Simulation summary

## Pd9Cu2Zn (No. 123)
r2SCAN results
V_zz at the Cu nucleus: 0.00 ×10²¹ V/m²
V_zz at the Zn nucleus: -0.15 ×10²¹ V/m²
quadrupole asymmetry parameter for zinc: 0.00
Zn quadrupolar coupling magnitude: 0.452 MHz
highest-frequency Zn NQR line: 0.136 MHz

## Li4Y3PuSe8 (No. 166)
r2SCAN results
electron mass m* in the basal (ab) plane: 6.5 mₑ